Task: estimate the r²SCAN+rVV10 result for Pt3Se4 (R-3m).
Answer: lattice parameter along the a axis 3.742 angstrom and unit-cell edge length c 34.62 angstrom

Q: What does r²SCAN give for gallium-site boron in GaSb (1 out of 16)?
A: The lattice parameter along the a axis is 6.075 angstrom, the average distance from the impurity site to the 4 nearest atoms is 2.356 angstrom and the volumetric strain based on volume per atom is -2.727 %.

Q: What does r²SCAN give for oxygen-site fluorine in Bi2Sr5O2 (P4/mmm) (1 out of 8)?
A: The lattice parameter along the a axis is 5.120 angstrom, the unit-cell edge length c is 10.04 angstrom, the average distance from the impurity site to the 5 nearest atoms is 2.691 angstrom and the volumetric strain based on volume per atom is 0.966 %.

Task: estimate the GGA-PBEsol result for germanium-site aluminum (next to 3 Si and 1 Sn) in Sn2Ge3Si3 (P3m1) (doped with 8.33% aluminum, biaxially strained by -1.5% in the ordered crystal's own (0001) plane).
Answer: lattice parameter along the a axis 4.033 angstrom, unit-cell edge length c 13.61 angstrom, average distance from the impurity site to the 4 nearest atoms 2.485 angstrom and volumetric strain based on volume per atom 0.471 %

Task: estimate the r²SCAN result for PdPtSi2 (P21/m).
Answer: lattice parameter along the a axis 5.579 angstrom, b-axis lattice constant 3.561 angstrom and unit-cell edge length c 6.024 angstrom

Task: estimate the r²SCAN result for Pt3Ba (C2/m).
Answer: lattice parameter along the a axis 9.719 angstrom, b-axis lattice constant 5.612 angstrom and unit-cell edge length c 9.515 angstrom

Task: estimate the GGA-PBEsol result for manganese-site cadmium in AuMnSe4 (P2/m) (Cd doping level: 12.5%).
Answer: lattice parameter along the a axis 4.901 angstrom, b-axis lattice constant 3.675 angstrom, unit-cell edge length c 7.000 angstrom, average distance from the impurity site to the 6 nearest atoms 2.755 angstrom and volumetric strain based on volume per atom 1.241 %

Q: What does r²SCAN give for La2MgSiO6 (I4/m)?
A: The lattice parameter along the a axis is 5.370 angstrom and the unit-cell edge length c is 7.644 angstrom.

Task: estimate the r²SCAN result for Pd substituting for Si in MnFe2Si (Fm-3m) (1 in 8).
Answer: lattice parameter along the a axis 5.671 angstrom, average distance from the impurity site to the 8 nearest atoms 2.532 angstrom and volumetric strain based on volume per atom 6.800 %

Q: What does GGA-PBEsol give for VTi2Hf2N5 (R-3m)?
A: The lattice parameter along the a axis is 3.050 angstrom and the unit-cell edge length c is 37.16 angstrom.

Task: estimate the r²SCAN result for molybdenum-site tantalum in MoWV6 (Amm2) (1 out of 4).
Answer: lattice parameter along the a axis 4.321 angstrom, b-axis lattice constant 6.066 angstrom, unit-cell edge length c 8.504 angstrom, average distance from the impurity site to the 8 nearest atoms 2.673 angstrom and volumetric strain based on volume per atom 0.648 %

Task: estimate the r²SCAN result for SnAuPd4 (C2/m).
Answer: lattice parameter along the a axis 8.861 angstrom, b-axis lattice constant 3.941 angstrom, unit-cell edge length c 5.812 angstrom, D_calc 12.76 g/cm^3, average nearest-neighbor distance ⟨dNN⟩ 2.792 angstrom and β (conventional cell) 108.0 °

Q: What does r²SCAN give for oxygen-site fluorine (next to 1 Ir and 5 Li) in IrLi4O5 (I4/m) (F doping level: 6.67%)?
A: The lattice parameter along the a axis is 6.620 angstrom, the unit-cell edge length c is 3.915 angstrom, the average distance from the impurity site to the 6 nearest atoms is 2.114 angstrom and the volumetric strain based on volume per atom is 0.901 %.

Task: estimate the GGA-PBEsol result for RuPbTeO6 (P312).
Answer: lattice parameter along the a axis 5.263 angstrom and unit-cell edge length c 5.306 angstrom

Q: What does r²SCAN give for Ga3In3PSb5 (Pm)?
A: The lattice parameter along the a axis is 7.635 angstrom, the b-axis lattice constant is 4.409 angstrom, the unit-cell edge length c is 10.82 angstrom and the β (conventional cell) is 90.08 °.

Q: What does r²SCAN give for aluminum-site zinc in Al2Sc6CO (Fm-3m) (1 out of 8)?
A: The lattice parameter along the a axis is 8.864 angstrom, the average distance from the impurity site to the 12 nearest atoms is 3.125 angstrom and the volumetric strain based on volume per atom is -0.150 %.